monoclinic HfCaSiO$_{5}$ (#15) by HSE06 hybrid DFT => theoretical smallest direct gap 6.758 eV